First-principles data

CO2 (Pbcn) was studied in mBEEF (remark: doubtful: it includes the strain energy of another functional's geometry), where its relative energy vs. the Pa-3 polymorph equals 14.55 meV per atom.